DFT results

SCAN predicts that CuSi2 (#225) has a volume of 14.7 Å^3/atom.

PET-OMat-S (machine-learned potential) predicts that Ta2MoGe2Si4 (#21) has a G_VRH of 121.8 GPa, an aggregate Young's modulus Y (VRH) of 297.2 GPa, a Hill-averaged Poisson ratio of 0.220, a polycrystalline longitudinal sound velocity of 6.192 km s⁻¹, a transverse acoustic velocity vT in polycrystalline form of 3.708 km s⁻¹ and a θD from elastic constants of 496.3 K.